crystal, theory, remark, highest-frequency Γ mode without LO–TO splitting [cm-1]
tulameenite (FePt2Cu), r²SCAN, without LO-TO splitting, 259